Simulation summary

When Zr4Ir4Si3Ge (space group Pm) is calculated with rMGGAC, the density of states within about 0.4 eV of the Fermi level is 0.502 states/eV per atom.

When TiNbCo2Cu (space group P4_2/mnm, #136) is calculated with DFT (r2SCAN), the density of states within about 0.4 eV of the Fermi level is 0.775 states/eV per atom and the energy relative to the Pmc21 order is -0.795 meV/atom.

When TiRuAl (space group Amm2, #38) is calculated with DFT-PBEsol, the density of states within about 0.4 eV of the Fermi level is 1.009 states/eV per atom.

When CTe2 (space group Ibam) (at 6 GPa) is calculated with DFT (LDA), the density of states within about 0.4 eV of the Fermi level is 0.378 states/eV per atom.